orthorhombic CaYSi2 (space group Amm2, orthorhombic); r2SCAN; ΔEf -0.7 eV/atom
orthorhombic Sc6Mn2Ag (space group Immm, orthorhombic); r2SCAN; ΔEf 0.0 eV/atom
tetragonal Sr2CoFeO6 (space group I4/mmm, tetragonal); r2SCAN+U; ΔEf -2.1 eV/atom
orthorhombic FePd14Zn (space group Amm2, orthorhombic); r2SCAN; ΔEf -0.1 eV/atom
KCeTeBr2 (space group Cmcm); r2SCAN+rVV10; ΔEf -1.9 eV/atom
tetragonal Cs2MgI2Br2 (space group I4/mmm, tetragonal); r2SCAN+rVV10; ΔEf -1.7 eV/atom
orthorhombic Sc6In5Al (space group Cmmm, orthorhombic); r2SCAN; ΔEf -0.5 eV/atom
Ca5Zn (space group P4/mmm); r2SCAN; ΔEf -0.1 eV/atom
monoclinic Li3YAc2Se6 (space group C2/m, monoclinic); r2SCAN+rVV10; ΔEf -2.0 eV/atom
monoclinic KBiMgSe3 (space group P21/m, monoclinic); r2SCAN+rVV10; ΔEf -1.1 eV/atom
HfTi2Ru3 (space group P4/mmm); r2SCAN; ΔEf -0.8 eV/atom
orthorhombic Tl5SbSe4Cl2 (space group Amm2, orthorhombic); r2SCAN+rVV10; ΔEf -0.6 eV/atom
monoclinic (H3O)ClO4 (space group P21/c, monoclinic); r2SCAN+rVV10; ΔEf -0.5 eV/atom; vs lab value: (H3O)ClO4 (orthorhombic, Pnma): formation enthalpy = -91.35 kcal/mol (298 K)
Nb4SiSb2 (space group I4/mcm); r2SCAN; ΔEf -0.5 eV/atom
triclinic C11H6F5NO2 (space group P-1, triclinic); r2SCAN+rVV10; ΔEf -0.6 eV/atom
TaP2 (space group C2/m); r2SCAN; ΔEf -0.8 eV/atom